First-principles data

## Hf$_2$Sc$_3$Si$_4$ in P4$_1$2$_1$2, tetragonal
r²SCAN results
mass per unit volume: 6.04 g cm⁻³
energy relative to competing phases: 26 meV atom⁻¹
cohesive energy per atom: 5.66 eV per atom
total DOS at the Fermi energy: 0.61 per eV per atom

## Ga$_3$RuN$_{20}$O$_{56}$ in C2, monoclinic
r2SCAN+rVV10 results
mass per unit volume: 2.55 g cm⁻³
energy relative to competing phases: 15 meV atom⁻¹
cohesive energy per atom: 3.81 eV per atom

## Nb3V2Ge3 in P63/mcm
r²SCAN results
mass per unit volume: 8.05 g cm⁻³
energy relative to competing phases: 25 meV atom⁻¹
cohesive energy per atom: 5.53 eV per atom
total DOS at the Fermi energy: 0.59 per eV per atom

## SbTe in Fm$\bar{3}$m, cubic
r2SCAN+rVV10 results
mass per unit volume: 6.73 g cm⁻³
energy relative to competing phases: 139 meV atom⁻¹
cohesive energy per atom: 2.62 eV per atom
total DOS at the Fermi energy: 0.59 per eV per atom

## Sr$_{16}$Ge$_7$O$_{32}$C in P1, triclinic, no spin
r2SCANh results
mass per unit volume: 4.91 g cm⁻³

## rock-salt LaSb in Fm-3m, no spin
r2SCAN+rVV10 results
mass per unit volume: 6.21 g cm⁻³
cohesive energy per atom: 5.03 eV per atom
total DOS at the Fermi energy: 0.072 per eV per atom
measured: LaSb (Fm-3m): cohesive energy = 913 kJ/mol (heats of formation)

## Ga$_2$Se$_5$ in C2/m, monoclinic
rev-vdW-DF2 results
mass per unit volume: 5.08 g cm⁻³
energy relative to competing phases: 20 meV atom⁻¹

## Ca6HfS8 in Fm-3m
r²SCAN results
mass per unit volume: 3.12 g cm⁻³
energy relative to competing phases: -8 meV atom⁻¹
cohesive energy per atom: 5.17 eV per atom

## HfZr4N4 in I4/m
PBEsol results
mass per unit volume: 8.48 g cm⁻³
energy relative to competing phases: 14 meV atom⁻¹
total DOS at the Fermi energy: 0.50 per eV per atom

## In$_3$BiTe$_2$ in I4/mmm, tetragonal
r2SCAN+rVV10 results
mass per unit volume: 7.51 g cm⁻³
energy relative to competing phases: 30 meV atom⁻¹
cohesive energy per atom: 2.86 eV per atom
total DOS at the Fermi energy: 0.33 per eV per atom

## ordered HgSe$_{0.5}$S$_{0.5}$ in P3m1, trigonal
r2SCAN+rVV10 results
mass per unit volume: 7.79 g cm⁻³
energy relative to competing phases: 43 meV atom⁻¹
cohesive energy per atom: 2.02 eV per atom
total DOS at the Fermi energy: 0.01 per eV per atom

## TaZr$_3$N$_2$ in P2$_1$/m, monoclinic
r²SCAN results
mass per unit volume: 8.75 g cm⁻³
energy relative to competing phases: 72 meV atom⁻¹
cohesive energy per atom: 7.04 eV per atom
total DOS at the Fermi energy: 0.36 per eV per atom

## PrAl2Si2 in P-3m1
PBEsol results
mass per unit volume: 4.00 g cm⁻³
energy relative to competing phases: 18 meV atom⁻¹
total DOS at the Fermi energy: 0.37 per eV per atom

## CdInSbTe in Pmm2
r²SCAN results
mass per unit volume: 5.58 g cm⁻³
energy relative to competing phases: 57 meV atom⁻¹
cohesive energy per atom: 2.42 eV per atom

## Sn$_2$Ag$_5$ in C2/m, monoclinic
r²SCAN results
mass per unit volume: 9.24 g cm⁻³
cohesive energy per atom: 2.90 eV per atom
total DOS at the Fermi energy: 0.292 per eV per atom

## W$_4$Ta$_3$La$_7$O$_{30}$ in R3, rhombohedral
r2SCAN+rVV10 results
mass per unit volume: 7.88 g cm⁻³
energy relative to competing phases: 9 meV atom⁻¹
cohesive energy per atom: 7.23 eV per atom

## Li$_2$O in Fm$\bar{3}$m, cubic, no spin
r²SCAN results
mass per unit volume: 2.08 g cm⁻³
cohesive energy per atom: 3.98 eV per atom
measured: Li2O (Fm-3m): density = 2 g/cm³ (293 K); Li2O (cubic, Fm-3m): cohesive energy = 4.04 eV per atom (atomization enthalpy at 298 K, thermochemical cycle)

## CdZn3O4 in P3m1
r²SCAN results
mass per unit volume: 6.04 g cm⁻³
energy relative to competing phases: 56 meV atom⁻¹
cohesive energy per atom: 3.59 eV per atom

## TaTi$_2$C$_2$ in C2/c, monoclinic
PBEsol results
mass per unit volume: 8.19 g cm⁻³
energy relative to competing phases: 57 meV atom⁻¹
total DOS at the Fermi energy: 0.43 per eV per atom

## PbMg(BO3)2 in R-3
r2SCAN+rVV10 results
mass per unit volume: 5.77 g cm⁻³
energy relative to competing phases: -19 meV atom⁻¹
cohesive energy per atom: 5.76 eV per atom

## Sn$_5$La in Immm, orthorhombic
r2SCAN+rVV10 results
mass per unit volume: 7.26 g cm⁻³
energy relative to competing phases: 22 meV atom⁻¹
cohesive energy per atom: 3.98 eV per atom
total DOS at the Fermi energy: 0.48 per eV per atom

## Fe$_5$Si$_2$B in I4/mcm, tetragonal
PBEsol results
mass per unit volume: 7.17 g cm⁻³
energy relative to competing phases: 56 meV atom⁻¹
total DOS at the Fermi energy: 0.94 per eV per atom

## Ga$_2$CuSr$_3$ in C2/c, monoclinic
r²SCAN results
mass per unit volume: 4.29 g cm⁻³
energy relative to competing phases: 43 meV atom⁻¹
cohesive energy per atom: 2.81 eV per atom
total DOS at the Fermi energy: 0.71 per eV per atom

## AgPd$_2$Mg in I4/mmm, tetragonal
r²SCAN results
mass per unit volume: 9.06 g cm⁻³
energy relative to competing phases: 2 meV atom⁻¹
cohesive energy per atom: 3.64 eV per atom
total DOS at the Fermi energy: 0.28 per eV per atom

## MoVFeO$_7$ in P$\bar{1}$, triclinic
r2SCAN+U results
mass per unit volume: 3.63 g cm⁻³
energy relative to competing phases: 7 meV atom⁻¹

## SrNb2O6 in Pm-3
r2SCAN+rVV10 results
mass per unit volume: 4.99 g cm⁻³
energy relative to competing phases: 89 meV atom⁻¹
cohesive energy per atom: 6.71 eV per atom
measured: SrNb2O6 (monoclinic, P21/c): density = 5.11 g/cm³ (298 K)

## Tc$_3$Th$_5$ in P6$_3$/mcm, hexagonal
r2SCAN+rVV10 results
mass per unit volume: 12.16 g cm⁻³
energy relative to competing phases: 5 meV atom⁻¹
cohesive energy per atom: 6.62 eV per atom
total DOS at the Fermi energy: 0.88 per eV per atom

## CuAg$_2$SbTe$_4$ in I$\bar{4}$2m, tetragonal
r²SCAN results
mass per unit volume: 6.04 g cm⁻³
energy relative to competing phases: 50 meV atom⁻¹
cohesive energy per atom: 2.71 eV per atom
total DOS at the Fermi energy: 0.33 per eV per atom

## HfTe$_5$ in Cmcm, orthorhombic
r²SCAN results
mass per unit volume: 6.37 g cm⁻³
energy relative to competing phases: -18 meV atom⁻¹
cohesive energy per atom: 3.47 eV per atom
total DOS at the Fermi energy: 0.03 per eV per atom
measured: density = 6.858 g/cm³ (X-ray lattice constants)

## Magnéli phase V$_5$O$_9$
r2SCAN+U+rVV10 results
mass per unit volume: 4.71 g cm⁻³
energy relative to competing phases: 2 meV atom⁻¹
total DOS at the Fermi energy: 0.14 per eV per atom

## SrAu5Hg in I-4m2
r²SCAN results
mass per unit volume: 14.47 g cm⁻³
cohesive energy per atom: 3.14 eV per atom
total DOS at the Fermi energy: 0.34 per eV per atom

## trirutile Ta$_2$NiO$_6$
r2SCAN+rVV10 results
mass per unit volume: 8.52 g cm⁻³
energy relative to competing phases: -31 meV atom⁻¹
cohesive energy per atom: 7.04 eV per atom